DFT results

compound; symmetry; case; functional; result
La3Au2Sb3; P63/mmc, no. 194; -; r²SCAN+rVV10; enthalpy of formation -1.22 eV per atom
Li4SrYb2P4; Immm, no. 71; -; DFT (r2SCAN); Yb local moment 0.19 μ_B
Au3In2Ga; Cmcm, no. 63; -; DFT (r2SCAN); "shear modulus 18.2 GPa; tensile modulus 51.1 GPa; ν 0.40; volumetric mass density 11.8 g/cm^3; bulk modulus 86.7 GPa; elastic anisotropy (universal index) 5.4"
K2CuBr2Cl2; Cmmm, no. 65; -; r²SCAN+rVV10; magnetic moment per atom 0.00 μB per atom
Y6SnTe2Se3; C2/m; -; r²SCAN+rVV10; "reflection dip wavelength λ_dip 560 nm; R_min at the reflectivity dip 29 %"
K2AgVSe4; Fddd, no. 70; -; r²SCAN+rVV10; "average partial charge on potassium by Bader partitioning 0.83 e; average partial charge on silver by Bader partitioning 0.23 e; average partial charge on vanadium by Bader partitioning 1.41 e; average partial charge on selenium by Bader partitioning -0.82 e"
FeRhIr2; Pmm2, no. 25; 193Ir Mössbauer spectroscopy; DFT (r2SCAN); mean IS (vs. metallic Ir) 0.46 mm/s
C11H9AgCl4N2O2; P21; -; r²SCAN+rVV10; "average partial charge on silver by Bader partitioning 0.53 e; average partial charge on carbon by Bader partitioning 0.43 e; average partial charge on oxygen by Bader partitioning -1.25 e; average partial charge on nitrogen by Bader partitioning -1.32 e; average partial charge on hydrogen by Bader partitioning 0.06 e; average partial charge on chlorine by Bader partitioning -0.18 e"